Computed values

Compound, Symmetry, Case, Functional, Computed band gap Eg [eV]
Zr5Ni2, C2/c, "(100) surface, 7.6 Å film", TM, 0.0